Simulation summary

Calculations on Ba_Sc in ordered Sc0.125Al0.875N (space group Cm, no. 8) (alloy with ordered site occupancies) with HSE yield a dNN(Ba–N) at q = -1 of 2.36 angstrom and an off-center distance of the Ba dopant, charge state -1 of 0.20 angstrom.

Calculations on Ba_Si in α-silicon nitride (6c Wyckoff site, 4 N neighbors, mean distance 1.74 Å) with HSE (remark: this charge state isn't settled) yield a dNN(Ba–N) at q = +1 of 2.52 angstrom, an off-center distance of the Ba dopant, charge state +1 of 2.34 angstrom, a dNN(Ba–N) at q = 0 of 2.52 angstrom, an off-center distance of the Ba dopant, charge state 0 of 2.29 angstrom, a dNN(Ba–N) at q = -2 of 2.48 angstrom and an off-center distance of the Ba dopant, charge state -2 of 2.32 angstrom.